Formula, Symmetry, Functional, Theoretical band-gap energy [eV]
BeHgGe2As4, #121, r²SCAN+SOC, 0.00